Simulation summary

[r2SCAN] C3GeSi10 (R3m): average volume per atom = 16 Å³/atom